Computed values

B3LYP-D4/C-PCM gives the intermediate in the aqueous cleavage of the Zn-O bond of Zn(OH)(H2O)2-OGa(OH)2(H2O) (a cluster model of an oxide of In, Ga, Zn or Sn, such as IGZO or ITO) by H3PO4 (3 further explicit waters, etchant at 1 mol/L, a path on which the metal first binds the new group; at this point: with the bond whole and a new group other than water on the metal) an internuclear distance of the scissile Zn–O bond to the leaving group of 2.064 Å. r2SCAN+rVV10 gives monoclinic (P21/c) Hf0.5Zr0.5O2 with La on 6.25% of the cation sites and compensating vacancies on 1.56% of the O sites (clamped to the polar phase's (001) plane at 0% biaxial strain, in its own lowest orientation, one quasi-random Hf15Zr15La2O63 cell) (remark: not checked against measurements) a one third of the trace of the static dielectric tensor at fixed strain of 19.2, an out-of-plane static dielectric constant (constant strain, long axis parallel to the film normal, twofold axis perpendicular to it) of 16.5, a mean high-frequency relative permittivity of 4.75, a lowest eigenvalue of the clamped static dielectric tensor of 16.1, a middle eigenvalue of the static dielectric tensor at fixed strain of 20.5 and a largest principal static dielectric constant at fixed strain of 21.1. r2SCAN-D4//ωB97X-D3(BJ) predicts that the gas-phase ion-pair formation e⁻ + GeCl3(OEt) → GeCl2(OEt)⁺ + Cl⁻ + e⁻ (remark: not checked against measurements) has a thermochemical threshold E<sub>th</sub>(0 K) of 8.20 eV. PBEsol on HSE06 geometries gives a Te-vacancy complex (TeSi–VSi) in silicon (charge -1, spin 1/2, about Cs symmetry, nucleus: Si with 4 Si at 2.36 Å, 4.01 Å from the atom with the most spin, mean of 2 alike) (remark: the isotropic part lacks core polarization) an isotropic hyperfine constant a(²⁹Si) of -10.0 MHz and a b(²⁹Si) (A∥ = a + 2b) of -2.41 MHz. r2SCAN+rVV10 predicts that the etch step (*Ge)2(*GeH)GeH + CF2(g) → (*Ge)(*GeH)GeH-CF2-*Ge (CF2 inserting into the Ge-Ge back bond) on H-Ge(100) surface (2×1, 1 H on each dimer atom) (computational cell spanning 1.28 nm² in the surface plane) has a ZPE correction to E<sub>a</sub> (adsorbed state → TS) of 0.02 eV, a ZPE correction to E<sub>TS</sub> (referenced to the separated reactants) of 0.05 eV, a ΔE<sub>ZPE</sub> of adsorption into the pre-reaction state of 0.04 eV and a zero-point vibrational energy (ZPVE) contribution to the reaction energy from isolated reactants to product of 0.10 eV. rev-vdW-DF2//r2SCAN+rVV10 gives the reaction MoCl5 → MoCl4* + Cl* at a full inhibitor layer of 3-hexyne (bound by hexyne + H* → C6H11*; 2.7 per nm²), less one molecule per cell, on a-MoO<sub>3</sub> with 4.1 OH/nm² (Mo native oxide model) (cell footprint 1.46 nm²) (remark: not checked against measurements; a product has no bond to the surface, and might desorb; one patch of a glass that a learned potential made) a final-state energy with products adsorbed, relative to reactants at infinite separation of -1.45 eV. GGA-PBEsol predicts that In-doped wurtzite AlN with In on 33.3% of cation sites ((0001) film, -2% epitaxial strain, one Al<sub>32</sub>In<sub>16</sub>N<sub>48</sub> SQS supercell) (remark: the same calculation in r2SCAN+rVV10 missed its lab check) has an ε<sub>xx</sub>^∞ (x ⊥ c) of 5.40 and a high-frequency relative permittivity ε<sub>∞</sub> along c of 5.74. rev-vdW-DF2//r2SCAN+rVV10 gives the removal of one surface atom as H2O(g) on α-cristobalite SiO<sub>2</sub>(101) with 4.9 Q3 silanols per nm² before adsorption, after taking up 4.9 HCl per nm² (simulation cell with a 1.63 nm² cross-section parallel to the surface) (remark: not checked against measurements; an upper bound) an energy required for removal at the least strongly held site found, any ligands being taken from the surface of 0.93 eV. ωB97M-V//ωB97X-D3(BJ) predicts that gaseous MnO2Cl⁻ (quartet, anion of: chlorodioxomanganese) (remark: a ground state's spin is unsure) has a ΔE<sub>el</sub>(quartet → doublet) of 0.27 eV. LC-ωPBE-D3(BJ)/SMD//B3LYP-D4 predicts that the Zr-N bond-breaking reaction in wet etching of an oxidized zirconium nitride surface (modeled as the cluster Zr(OH)<sub>3</sub>-NH<sub>2</sub>) by aqueous H<sub>3</sub>PO<sub>4</sub> (1 M etchant, 3 more waters treated explicitly, bond from the metal to the incoming group forms first) (remark: this method missed its lab check; includes the metal's uptake of water; the metal may hold too few waters) has a relative Gibbs energy of the pre-reactive complex (25 °C, separated reactants as zero) of -125.3 kJ/mol, a Gibbs energy of activation Δ‡G for TS1 measured from the isolated reactants (formation of the Zr-O bond, 25 °C) of -87.8 kJ/mol, a relative free energy ΔG of IM1 at 25 °C (bond still intact, new ligand other than water at the metal centre, separated reactants taken as zero) of -160.8 kJ/mol, a Gibbs free energy of TS2 (Zr–O bond formation) relative to the separated reactants at 25 °C of -118.1 kJ/mol, a ΔG of the second intermediate vs. separated reactants (bond intact, new ligand other than H2O on the metal, 25 °C) of -160.5 kJ/mol and a free energy of the third transition state (Zr-N bond breaking with hydrogen transfer) with respect to the isolated reactants at 25 °C of -112.9 kJ/mol. LAK on r2SCAN geometries gives an O atom (bonded to 2 In and 1 Zn; 3.77 Å from the defect) at an O vacancy (charge +2; the missing O was bonded to 3 In and 1 Ga; nearest metals Ga at 2.1 Å, In at 2.4 Å, In at 2.4 Å, In at 2.6 Å and In at 3.1 Å) in underdense amorphous InGaZnO<sub>4</sub> of density 5.53 g/cm³ (remark: such values missed their lab check; a learned potential made the glass) an electric quadrupole coupling constant C_Q of the O-17 nucleus of 4.14 MHz. TASK on r2SCAN geometries gives zinc-blende SiC (3C, F-43m) with 3.7% In substitution on the C sublattice (1.8×10²¹ dopants/cm³) (non-SOC calculation, ordered array of neutral impurities, host at its undoped r2SCAN lattice constants) (remark: not checked against measurements; one dopant per cell can't show mixed charge states) a free carriers per dopant in the host bands of 0.00. r2SCAN on HSE06 geometries predicts that a Ti vacancy defect (VTi) in rutile titanium dioxide (charge 0, spin 1, about C1 symmetry, nucleus: Ti with 6 O at 1.80 to 2.06 Å, 4.04 Å from the atom with the most spin) (remark: the state is in doubt; in a test radical the isotropic part was over 25% off the all-electron value) has a ⁴⁷Ti Fermi contact term a<sub>iso</sub> of -0.47 MHz and a dipolar hyperfine constant T for ⁴⁷Ti (A∥ = a<sub>iso</sub> + 2T) of -0.12 MHz. GGA-PBEsol predicts that O segregated at the Σ3 (111)[1-10] symmetric tilt grain boundary in fcc Rh (solute concentration at the boundary of 1 atom/0.75 nm²) (remark: the same calculation in r2SCAN missed its lab check) has an energy change on moving the solute from an interstitial site in bulk Rh to the most stable segregation site of -0.04 eV. PBE0-D3(BJ)//ωB97X-D3(BJ) gives the gas-phase dissociative electron attachment e⁻ + RuH2(PF3)2 → RuH(PF3)2 + H⁻ (remark: not checked against measurements) a thermochemical threshold E<sub>th</sub>(0 K) of 2.27 eV. RPBE//rev-vdW-DF2 gives AlFI adsorbed on Al/Co-terminated CoAl(110) (remark: the same calculation in rev-vdW-DF2 missed its lab check; a bond is so stretched that an adsorbate may be little more than its pieces; some starts fell apart, so it may be short-lived) an E<sub>form</sub> using solid Al and HF, HI and H<sub>2</sub> gases as references of -3.97 eV.